First-principles data

At the DFT-r2SCAN level, HfCoCuAl (space group P-3m1) shows a volume dependence of the magnetic moment, ∂ln m/∂ln V of 4.01 and a B of 141 GPa.
According to DFT-r2SCAN, Fe2Al (space group I41/amd) has a volume dependence of the magnetic moment, ∂ln m/∂ln V of 0.74 and a B of 147 GPa.
At the DFT-r2SCAN level, Sc3NbMn8 (space group P1) shows a volume dependence of the magnetic moment, ∂ln m/∂ln V of 1.16 and a B of 67.3 GPa.
At the DFT-r2SCAN level, Ag₆CuF₁₂ (space group R3̄) shows a volume dependence of the magnetic moment, ∂ln m/∂ln V of 0.00 and a B of 66.9 GPa.
According to DFT-r2SCAN, YbAgSi (space group P6̄2m) has a volume dependence of the magnetic moment, ∂ln m/∂ln V of -0.69 and a B of 80.5 GPa.
According to DFT-r2SCAN, palladium sesquioxide (space group C2/m) has a volume dependence of the magnetic moment, ∂ln m/∂ln V of 1.67 and a B of 178 GPa.
At the DFT-r2SCAN level, YMn2GaC (space group Cmcm) shows a volume dependence of the magnetic moment, ∂ln m/∂ln V of 1.35 and a B of 93.2 GPa.
At the DFT-r2SCAN level, CrAl₅ (space group R3̄c) shows a volume dependence of the magnetic moment, ∂ln m/∂ln V of 5.88 and a B of 78.0 GPa.
According to DFT-r2SCAN, VW3P8 (space group Cm) has a volume dependence of the magnetic moment, ∂ln m/∂ln V of 5.11 and a B of 183 GPa.
According to DFT-r2SCAN, Ba₅Si₂As (space group I4/mcm) has a volume dependence of the magnetic moment, ∂ln m/∂ln V of -0.15 and a B of 28.6 GPa.
At the r2SCAN+rVV10 level, Zr₂NbTe₆ (space group C2/m) shows a volume dependence of the magnetic moment, ∂ln m/∂ln V of 2.23 and a B of 26.3 GPa.
According to DFT-r2SCAN, CePt₂Ge₂ (space group P4/nmm) has a volume dependence of the magnetic moment, ∂ln m/∂ln V of 0.75 and a B of 134 GPa.
According to DFT-r2SCAN, Rb₄KHg₃F₁₂ (space group Im3̄m) has a volume dependence of the magnetic moment, ∂ln m/∂ln V of 0.13 and a B of 44.9 GPa.
At the DFT-r2SCAN level, TiPtGa (space group P6₃/mmc) shows a volume dependence of the magnetic moment, ∂ln m/∂ln V of 4.86 and a B of 159 GPa.
According to DFT-r2SCAN, Sr₃FeN₃ (space group P6₃/m) has a volume dependence of the magnetic moment, ∂ln m/∂ln V of 0.21 and a B of 58.9 GPa.
At the DFT-r2SCAN level, Gd₃SnO (space group Pm3̄m) shows a volume dependence of the magnetic moment, ∂ln m/∂ln V of 0.14 and a B of 81.0 GPa.
At the DFT-r2SCAN level, HfCrP (space group Pnma) shows a volume dependence of the magnetic moment, ∂ln m/∂ln V of 1.78 and a B of 158 GPa.
According to DFT-r2SCAN, Mn₃SiC (space group Cmcm) has a volume dependence of the magnetic moment, ∂ln m/∂ln V of 0.85 and a B of 186 GPa.
According to DFT-r2SCAN, η-trimanganese dinitride has a volume dependence of the magnetic moment, ∂ln m/∂ln V of 0.65 and a B of 147 GPa.
At the DFT-r2SCAN level, CrPt₅P (space group P4/mmm) shows a volume dependence of the magnetic moment, ∂ln m/∂ln V of 0.45 and a B of 231 GPa.
According to DFT-r2SCAN, TaCr₂B₄ (space group Immm) has a volume dependence of the magnetic moment, ∂ln m/∂ln V of 3.55 and a B of 238 GPa.
According to DFT-r2SCAN, Fe₃Rh₄Ge (space group P4/mmm) has a volume dependence of the magnetic moment, ∂ln m/∂ln V of 0.40 and a B of 218 GPa.
At the r2SCAN+rVV10 level, BaSr₃Cu₂ (space group C2/m) shows a volume dependence of the magnetic moment, ∂ln m/∂ln V of -0.38 and a B of 14.5 GPa.
At the DFT-r2SCAN level, Ti₅MnIr₆ (space group Immm) shows a volume dependence of the magnetic moment, ∂ln m/∂ln V of 0.61 and a B of 234 GPa.
At the DFT-r2SCAN level, CrFe4Al3 (space group P4/mmm) shows a volume dependence of the magnetic moment, ∂ln m/∂ln V of 1.50 and a B of 138 GPa.
At the DFT-r2SCAN level, Mg₂Fe₃Sb (space group R3̄m) shows a volume dependence of the magnetic moment, ∂ln m/∂ln V of 0.64 and a B of 92.1 GPa.
According to DFT-r2SCAN, Zr₂VMn₃ (space group P6₃/mmc) has a volume dependence of the magnetic moment, ∂ln m/∂ln V of 1.64 and a B of 76.5 GPa.
According to DFT-r2SCAN, RhPd₆Au (space group P4/mmm) has a volume dependence of the magnetic moment, ∂ln m/∂ln V of 0.53 and a B of 185 GPa.
According to DFT-r2SCAN, V₂CrCoIr₂Al₂ (space group P4̄m2) has a volume dependence of the magnetic moment, ∂ln m/∂ln V of 2.58 and a B of 210 GPa.
At the DFT-r2SCAN level, Ti₆GaC₃ (space group P2₁/m) shows a volume dependence of the magnetic moment, ∂ln m/∂ln V of 0.05 and a B of 152 GPa.
At the r2SCAN+U level, CrP₂O₇ (space group C2) shows a volume dependence of the magnetic moment, ∂ln m/∂ln V of 1.07 and a B of 128 GPa.
At the DFT-r2SCAN level, HfCo₄Zn (space group F4̄3m) shows a volume dependence of the magnetic moment, ∂ln m/∂ln V of 1.17 and a B of 173 GPa.